DFT results

According to ωB97M-V/SMD//B3LYP-D4 with 12 explicit outer waters and a learned potential's vibrations, the aqueous conversion of [Cu(C4H13N3)(H2O)]⁺ (tetrahedral, singlet, ligand bound by 3 amine N) to [Cu(C4H13N3)(H2O)]⁺ (T-shaped, singlet, ligand bound by 2 amine N) (ligand, in any protonation state: diethylenetriamine) (remark: not checked against measurements; unsure by about 10 kJ/mol) has a Gibbs energy change under standard-state conditions at 25 °C of 4.0 kJ mol⁻¹. At the ωB97M-V/SMD//B3LYP-D4 with 12 explicit outer waters and a learned potential's vibrations level, the aqueous conversion of [InCl(H2O)5]²⁺ (octahedral, singlet) to [InCl(H2O)6]²⁺ (pentagonal bipyramidal, singlet) (water in the balanced reaction taken as liquid) (remark: not checked against measurements; unsure by about 10 kJ/mol) shows a Gibbs energy change under standard-state conditions at 25 °C of 30.0 kJ mol⁻¹. At the PBE0-D3(BJ)/SMD//B3LYP-D4 with no outer waters level, the aqueous conversion of [Ti(C2H5NO2)(OH)3(H2O)2]⁺ (distorted octahedral, singlet, ligand bound by 1 carboxyl O, protonated at amine N) to [Ti(C2H4NO2)(OH)2(H2O)2]⁺ (octahedral, singlet, ligand bound by 1 amine N and 1 carboxyl O) (balanced by liquid water; ligand, in any protonation state: glycinate) (remark: not checked against measurements) shows a Gibbs energy change under standard-state conditions at 25 °C of 4.6 kJ mol⁻¹. According to LC-ωPBE-D3(BJ)/SMD//B3LYP-D4 with no outer waters, the aqueous conversion of [Ti(OH)3(H2O)3] (octahedral, doublet) to [Ti(OH)3(H2O)2] (trigonal bipyramidal, doublet) (balanced by liquid water) (remark: not checked against measurements) has a Gibbs energy change under standard-state conditions at 25 °C of -3.9 kJ mol⁻¹. At the ωB97M-V/SMD//B3LYP-D4 with 12 explicit outer waters and a learned potential's vibrations level, the aqueous conversion of [Zn(C7H6N2)(OH)(H2O)2]⁺ (tetrahedral, singlet, ligand bound by 1 ring N, protonated at ring N) to [Zn(C7H6N2)(OH)(H2O)4]⁺ (octahedral, singlet, ligand bound by 1 ring N, protonated at ring N) (balanced by liquid water; ligand, in any protonation state: benzimidazole) (remark: not checked against measurements; unsure by about 10 kJ/mol) shows a Gibbs energy change under standard-state conditions at 25 °C of 8.0 kJ mol⁻¹. At the LC-ωPBE-D3(BJ)/SMD//B3LYP-D4 with no outer waters level, the aqueous conversion of [NbO(C2O4)(OH)(H2O)2] (distorted octahedral, singlet, ligand bound by 2 carboxyl O) to [NbO(C2O4)(OH)(H2O)3] (pentagonal bipyramidal, singlet, ligand bound by 2 carboxyl O) (balanced by liquid water; ligand, in any protonation state: oxalate) (remark: not checked against measurements) shows a Gibbs energy change under standard-state conditions at 25 °C of 11.4 kJ mol⁻¹. According to ωB97M-V/SMD//B3LYP-D4 with 12 explicit outer waters and a learned potential's vibrations, the aqueous conversion of [Bi(CH3N5)(OH)(H2O)4]²⁺ (pentagonal pyramidal, singlet, ligand bound by 1 ring N, protonated at ring N) to [Bi(CH3N5)(OH)(H2O)3]²⁺ (square pyramidal, singlet, ligand bound by 1 ring N, protonated at ring N) (balanced by liquid water; ligand, in any protonation state: 5-aminotetrazolate) (remark: not checked against measurements; unsure by about 10 kJ/mol) has a Gibbs energy change under standard-state conditions at 25 °C of 25.0 kJ mol⁻¹. At the LC-ωPBE-D3(BJ)/SMD//B3LYP-D4 with no outer waters level, the aqueous conversion of [Mn(OH)4(H2O)2]⁻ (octahedral, quintet) to [Mn(OH)4]⁻ (square planar, quintet) (water in the balanced reaction taken as liquid) (remark: not checked against measurements; a structure keeps a stray imaginary mode) shows a Gibbs energy change under standard-state conditions at 25 °C of -13.0 kJ mol⁻¹. At the LC-ωPBE-D3(BJ)/SMD//B3LYP-D4 with no outer waters level, the conversion of singlet octahedral [GaF2(OH)(H2O)3] to singlet trigonal bipyramidal [GaF2(OH)(H2O)2] in aqueous solution (water in the balanced reaction taken as liquid) (remark: not checked against measurements) shows a Gibbs energy change under standard-state conditions at 25 °C of -14.5 kJ mol⁻¹. According to r2SCAN-D4/SMD//B3LYP-D4 with no outer waters, the aqueous conversion of [Zn(NCS)(H2O)5]⁺ (octahedral, singlet, ligand bound by 1 N) to [Zn(NCS)(H2O)4]⁺ (trigonal bipyramidal, singlet, ligand bound by 1 N) (balanced by liquid water; ligand, in any protonation state: thiocyanate) (remark: not checked against measurements) has a Gibbs energy change under standard-state conditions at 25 °C of 4.6 kJ mol⁻¹. According to LC-ωPBE-D3(BJ)/SMD//B3LYP-D4 with no outer waters, the aqueous conversion of [Pb(C6H4N3)(H2O)5]⁺ (roughly pentagonal pyramidal, singlet, ligand bound by 1 ring N) to [Pb(C6H4N3)(H2O)4]⁺ (square pyramidal, singlet, ligand bound by 1 ring N) (balanced by liquid water; ligand, in any protonation state: benzotriazole) (remark: not checked against measurements) has a Gibbs energy change under standard-state conditions at 25 °C of -14.8 kJ mol⁻¹. At the PBE0-D3(BJ)/SMD//B3LYP-D4 with no outer waters level, the aqueous conversion of [Au(HSO4)(OH)(H2O)2]⁺ (square planar, singlet, ligand bound by 1 sulfuryl O, protonated at sulfuryl O) to [Au(SO4)(H2O)2]⁺ (square planar, singlet, ligand bound by 2 sulfuryl O) (balanced by liquid water; ligand, in any protonation state: sulfate) (remark: not checked against measurements) shows a Gibbs energy change under standard-state conditions at 25 °C of 9.6 kJ mol⁻¹. According to PBE0-D3(BJ)/SMD//B3LYP-D4 with no outer waters, the aqueous conversion of [ScCl2(H2O)5]⁺ (pentagonal bipyramidal, singlet) to [ScCl2(H2O)4]⁺ (octahedral, singlet) (water in the balanced reaction taken as liquid) (remark: not checked against measurements) has a Gibbs energy change under standard-state conditions at 25 °C of -21.6 kJ mol⁻¹. According to PBE0-D3(BJ)/SMD//B3LYP-D4 with no outer waters, the aqueous conversion of [Co(C3H4N2)2(H2O)4]²⁺ (octahedral, quartet, ligand bound by 2 ring N, protonated at ring N ×2) to [Co(C3H4N2)2(H2O)3]²⁺ (trigonal bipyramidal, quartet, ligand bound by 2 ring N, protonated at ring N ×2) (balanced by liquid water; ligand, in any protonation state: imidazole) (remark: not checked against measurements) has a Gibbs energy change under standard-state conditions at 25 °C of 12.6 kJ mol⁻¹. At the r2SCAN-D4/SMD//B3LYP-D4 with no outer waters level, the aqueous conversion of [Ni(HO2)3(H2O)3]⁻ (octahedral, triplet, ligand bound by 3 O, protonated at O ×3) to [Ni(HO2)3(H2O)2]⁻ (square pyramidal, triplet, ligand bound by 3 O, protonated at O ×3) (balanced by liquid water; ligand, in any protonation state: peroxide) (remark: not checked against measurements) shows a Gibbs energy change under standard-state conditions at 25 °C of 16.6 kJ mol⁻¹. According to r2SCAN-D4/SMD//B3LYP-D4 with no outer waters, the aqueous conversion of [Ti(C4H5NO4)(OH)2(H2O)] (distorted octahedral, singlet, ligand bound by 1 amine N and 2 carboxyl O) to [TiO(C4H5NO4)(H2O)3] (pentagonal bipyramidal, singlet, ligand bound by 1 amine N and 2 carboxyl O) (balanced by liquid water; ligand, in any protonation state: iminodiacetate) (remark: not checked against measurements) has a Gibbs energy change under standard-state conditions at 25 °C of 18.9 kJ mol⁻¹. At the PBE0-D3(BJ)/SMD//B3LYP-D4 with no outer waters level, the aqueous conversion of [Co(CH2N5)(H2O)5]²⁺ (octahedral, quintet, ligand bound by 1 ring N) to [Co(CH3N5)(OH)(H2O)4]²⁺ (octahedral, singlet, ligand bound by 1 ring N, protonated at ring N) (balanced by liquid water; ligand, in any protonation state: 5-aminotetrazolate) (remark: not checked against measurements; a ligand is largely a radical, so the oxidation state is only formal) shows a Gibbs energy change under standard-state conditions at 25 °C of 53.4 kJ mol⁻¹. At the ωB97M-V/SMD//B3LYP-D4 with no outer waters level, the aqueous conversion of [Cu(C3H2O4)(OH)(H2O)2]⁻ (square pyramidal, doublet, ligand bound by 2 carboxyl O) to [Cu(C3H2O4)(OH)(H2O)]⁻ (square planar, doublet, ligand bound by 2 carboxyl O) (balanced by liquid water; ligand, in any protonation state: malonate) (remark: not checked against measurements) shows a Gibbs energy change under standard-state conditions at 25 °C of -1.3 kJ mol⁻¹. According to LC-ωPBE-D3(BJ)/SMD//B3LYP-D4 with no outer waters, the aqueous conversion of [Zr(C2H5O7P2)(OH)(H2O)4] (dodecahedral, singlet, ligand bound by 3 phosphoryl O, protonated at alcohol O and phosphoryl O) to [Zr(C2H6O7P2)(OH)2(H2O)2] (octahedral, singlet, ligand bound by 2 phosphoryl O, protonated at alcohol O and phosphoryl O ×2) (balanced by liquid water; ligand, in any protonation state: 1-hydroxyethane-1,1-diphosphonate) (remark: not checked against measurements) has a Gibbs energy change under standard-state conditions at 25 °C of -16.4 kJ mol⁻¹. At the ωB97M-V/SMD//B3LYP-D4 with 12 explicit outer waters and a learned potential's vibrations level, the aqueous conversion of [Mn(H2O)6]²⁺ (octahedral, sextet) to [Mn(H2O)7]²⁺ (capped trigonal prismatic, sextet) (water in the balanced reaction taken as liquid) (remark: not checked against measurements; unsure by about 10 kJ/mol) shows a Gibbs energy change under standard-state conditions at 25 °C of 14.0 kJ mol⁻¹. At the r2SCAN-D4/SMD//B3LYP-D4 with no outer waters level, the aqueous conversion of [Co(HO2)2(H2O)3] (trigonal bipyramidal, quartet, ligand bound by 2 O, protonated at O ×2) to [Co(HO2)2(H2O)4] (octahedral, quartet, ligand bound by 2 O, protonated at O ×2) (balanced by liquid water; ligand, in any protonation state: peroxide) (remark: not checked against measurements) shows a Gibbs energy change under standard-state conditions at 25 °C of 14.9 kJ mol⁻¹. According to PBE0-D3(BJ)/SMD//B3LYP-D4 with no outer waters, the aqueous conversion of [Ce(C5H7O2)(H2O)7]²⁺ (tricapped trigonal prismatic, doublet, ligand bound by 2 carbonyl O) to [Ce(C5H7O2)(H2O)8]²⁺ (bicapped square antiprismatic, doublet, ligand bound by 2 carbonyl O) (balanced by liquid water; ligand, in any protonation state: acetylacetonate) (remark: not checked against measurements) has a Gibbs energy change under standard-state conditions at 25 °C of 32.0 kJ mol⁻¹. At the ωB97M-V/SMD//B3LYP-D4 with no outer waters level, the aqueous conversion of [Ce(C5H7O2)(OH)(H2O)5]⁺ (dodecahedral, doublet, ligand bound by 2 carbonyl O) to [Ce(C5H7O2)(OH)(H2O)4]⁺ (pentagonal bipyramidal, doublet, ligand bound by 2 carbonyl O) (balanced by liquid water; ligand, in any protonation state: acetylacetonate) (remark: not checked against measurements) shows a Gibbs energy change under standard-state conditions at 25 °C of -2.3 kJ mol⁻¹. At the LC-ωPBE-D3(BJ)/SMD//B3LYP-D4 with no outer waters level, the aqueous conversion of [Zr(NH2O)(OH)(H2O)5]²⁺ (distorted dodecahedral, singlet, ligand bound by 1 O on N and 1 amine N) to [Zr(NH2OH)(OH)2(H2O)3]²⁺ (octahedral, singlet, ligand bound by 1 O on N, protonated at amine N) (balanced by liquid water; ligand, in any protonation state: hydroxylamine) (remark: not checked against measurements) shows a Gibbs energy change under standard-state conditions at 25 °C of -1.0 kJ mol⁻¹. At the PBE0-D3(BJ)/SMD//B3LYP-D4 with no outer waters level, the aqueous conversion of [MoF2(OH)4]²⁻ (octahedral, triplet) to [MoOF2(OH)2]²⁻ (trigonal bipyramidal, singlet) (water in the balanced reaction taken as liquid) (remark: not checked against measurements) shows a Gibbs energy change under standard-state conditions at 25 °C of 41.7 kJ mol⁻¹. At the ωB97M-V/SMD//B3LYP-D4 with no outer waters level, the aqueous conversion of C5H8O2 (singlet, protonated at C) to C5H8O2 (singlet, closed by a hydrogen bond from an acidic OH to another of its oxygens, protonated at carbonyl O) (ligand, in any protonation state: acetylacetonate) (remark: not checked against measurements) shows a Gibbs energy change under standard-state conditions at 25 °C of 3.9 kJ mol⁻¹. At the ωB97M-V/SMD//B3LYP-D4 with 12 explicit outer waters and a learned potential's vibrations level, the aqueous conversion of [Cd(C6H5N3)(H2O)5]²⁺ (octahedral, singlet, ligand bound by 1 ring N, protonated at ring N) to [Cd(C6H5N3)(H2O)6]²⁺ (pentagonal bipyramidal, singlet, ligand bound by 1 ring N, protonated at ring N) (balanced by liquid water; ligand, in any protonation state: benzotriazole) (remark: not checked against measurements; unsure by about 10 kJ/mol) shows a Gibbs energy change under standard-state conditions at 25 °C of 29.0 kJ mol⁻¹. At the r2SCAN-D4/SMD//B3LYP-D4 with no outer waters level, the aqueous conversion of [SrCl(OH)(H2O)5] (distorted pentagonal bipyramidal, singlet) to [SrCl(OH)(H2O)3] (trigonal bipyramidal, singlet) (balanced by liquid water) (remark: not checked against measurements) shows a Gibbs energy change under standard-state conditions at 25 °C of 24.2 kJ mol⁻¹. At the r2SCAN-D4/SMD//B3LYP-D4 with no outer waters level, the aqueous conversion of [Cu(C4H3O6)(H2O)3]⁻ (square pyramidal, doublet, ligand bound by 1 alcohol O and 1 carboxyl O, protonated at alcohol O) to [Cu(C4H3O6)(H2O)2]⁻ (square planar, doublet, ligand bound by 1 alcohol O and 1 carboxyl O, protonated at alcohol O) (balanced by liquid water; ligand, in any protonation state: L-tartrate) (remark: not checked against measurements) shows a Gibbs energy change under standard-state conditions at 25 °C of -1.8 kJ mol⁻¹. According to r2SCAN-D4/SMD//B3LYP-D4 with no outer waters, the aqueous reaction of the singlet octahedral complex [InF3(OH)(H2O)2]⁻ to give the singlet trigonal-bipyramidal complex [InF3(OH)(H2O)]⁻ (water in the balanced reaction taken as liquid) (remark: not checked against measurements) has a Gibbs energy change under standard-state conditions at 25 °C of 8.6 kJ mol⁻¹. According to LC-ωPBE-D3(BJ)/SMD//B3LYP-D4 with no outer waters, the aqueous conversion of [MnCl(H2O)5]⁺ (octahedral, sextet) to [MnCl(H2O)4]⁺ (trigonal bipyramidal, sextet) (water in the balanced reaction taken as liquid) (remark: not checked against measurements) has a Gibbs energy change under standard-state conditions at 25 °C of 5.8 kJ mol⁻¹. According to PBE0-D3(BJ)/SMD//B3LYP-D4 with no outer waters, the aqueous conversion of [Ni(C2F3O2)(H2O)5]⁺ (octahedral, triplet, ligand bound by 1 carboxyl O) to [Ni(C2F3O2)(H2O)4]⁺ (octahedral, triplet, ligand bound by 2 carboxyl O) (balanced by liquid water; ligand, in any protonation state: trifluoroacetate) (remark: not checked against measurements) has a Gibbs energy change under standard-state conditions at 25 °C of 20.8 kJ mol⁻¹.